PBEsol ΔSCF on r2SCAN+rVV10 geometries gives a C atom (in C16H36MgN4; bonded to 3 H and C; C-C 1.52 Å; one of 8 alike) of reacted bis(N,N'-diisopropylacetamidinato)magnesium (turned into C16H36MgN4 (with H2 from the slab, on O)) on (101)-oriented α-cristobalite SiO2 with a single-silanol surface concentration of 4.9 × 10¹⁴ cm⁻² (surface coverage 0.61 nm⁻²) (remark: not checked against measurements; other products may be lower) a core-level C 1s binding-energy shift (relative to C bonded to 3 H and C in gaseous Mg(iPr-amd)2, a mean over 8 such atoms) of 0.47 eV.

HISS predicts that N on Si's site near the interface of Si3N4 on Si(001) (2.1 Å into the Si from interface 1) (remark: one site in one model; shallow levels aren't counted; includes a wider rearrangement of the stack) has a stable charge with the Fermi level at the VBM of Si of 1 e and a stable charge with the Fermi level at the CBM of Si of -2 e.

rev-vdW-DF2 predicts that an ordered monolayer of the sulfonic acid C12H26O3S (R-SO3H → RSO3* + H*, R = dodecyl, H* on a surface anion) on clean AlN(10-10) surface (2-molecule cell, 4.32 molecules/nm²) (remark: this kind of calculation missed its lab check) has a monolayer thickness (from the uncoated surface's top atom to the molecules', not counting H) of 14.8 Å.

DD-r2SCAN predicts that a N-for-O substitution (N_{O}) in anatase (titania) (total magnetic moment 1 μB for q = +2 and 0 μB for q = +1, metastable configuration at q = +1) (remark: one charge is never the lowest (negative U); it has rearranged away from the named sites; a lower electronic state was found; one vibration describes it poorly; such values missed their lab check) has a Huang Rhys factor (charge +2, from the geometry of charge +1) of 56, an effective phonon energy (charge +2, along the +2/+1 configuration coordinate) of 22 meV, a Huang Rhys factor (charge +1, from the geometry of charge +2) of 32 and an effective phonon energy (charge +1, along the +2/+1 configuration coordinate) of 36 meV.

HSE06 on r2SCAN geometries predicts that Zn-substituted SiGe (F-43m, 3.12% Zn occupancy on the Si site, 7.3×10²⁰ cm⁻³) (ordered alloy phase, periodic dopants in the neutral charge state, undoped r2SCAN lattice vectors, spin-orbit effects omitted) (remark: this method missed its lab check) has an optical effective mass (undoped host with as many holes in rigid bands) of 0.349 m_e and a unscreened plasma energy (undoped host with as many holes in rigid bands) of 2.41 eV.

r2SCAN+rVV10 predicts that a surface As atom (bonded to 3 Ga, and to W of the adsorbate; 0.2 Å below the adsorbate-free surface's top heavy atom) beside intact adsorbed WF6 on clean GaAs(110) (surface coverage 0.74 nm⁻²) has a shortest bond length As-Ga of 2.44 Å, a longest bond length As-Ga of 2.47 Å and a bond length As-W (to the adsorbate) of 2.83 Å.

HSE06-D3(BJ)//r2SCAN+rVV10 gives the reaction ScI2* + F* + SiI4(g) → ScI3* + SiFI3(g) at a top Sc atom (originally bonded to 6 F) on ScF3(100) at its sixfold site (1.62 nm² cell) (remark: not checked against measurements; a state may be metastable) a reaction energy of the ligand's uptake of 0.51 eV.

r2SCAN-D4/SMD//B3LYP-D4 predicts that the reaction of the HF2⁻ anion with Sc(OH)2(H2O)–NHSc(OH)2(H2O) (model compound for ScN) that cleaves the Sc–N linkage in water (1 M etchant, 3 more waters treated explicitly, bond from the metal to the incoming group forms first) (remark: this method missed its lab check; includes the metal's uptake of water; the metal may hold too few waters; forms with a further bridge, which can be much lower, were left out) has a Gibbs energy of the second transition state relative to the separated reactants (Sc-F forms and Sc-O breaks, 25 °C) of -77.9 kJ/mol and a Gibbs energy of the third transition state relative to the separated reactants (Sc-N breaks and H transfer, 25 °C) of -95.4 kJ/mol.